DFT results

LaAu2Zn in Pnma, No. 62 / DFT (r2SCAN) / electrons per atom (filled shells, La 5d) 2.4 / band centre from the Fermi level (filled shells, La 5d) -2.72 eV / electrons per atom (filled shells, La 4f) 0.2 / band centre from the Fermi level (filled shells, La 4f) -2.32 eV / electrons per atom (filled shells, Au 5d) 9.6 / band centre from the Fermi level (filled shells, Au 5d) -4.87 eV
Rb2Ce2MgSe6 in C2/m, No. 12 / r²SCAN+rVV10 / nearest neighbours (Mg–Se) 2.79 Å / nearest neighbours (Ce–Se) 2.85 Å / nearest neighbours (Rb–Se) 3.43 Å